Simulation summary

Crystal & System & Method & Remark & Distance between the zirconium solute and its closest molybdenum neighbor [Å] & Distance between the zirconium solute and its closest titanium neighbor [Å] & Distance between the zirconium solute and its closest nitrogen neighbor [Å] & Bader charge of the Zr solute [e] & Hirshfeld-partitioned magnetic moment of solute Zr [μ_B] & Atomic volume of the Zr solute (Voronoi) [Å^3] \\
\hline
zirconium at the coincidence-lattice interface of molybdenum (110) with the titanium-terminated (111) face of TiN & minimum-energy site, areal solute density 1/0.98 nm⁻², commensurate 14:13 surface cells, θ = 0.8°, ε(TiN) = 0.2%, -2.7% & r2SCAN meta-GGA & an idealized interface, with no sites tried inside the TiN & 2.79 & 2.83 & 3.63 & 0.96 & 0.00 & 17.5 \\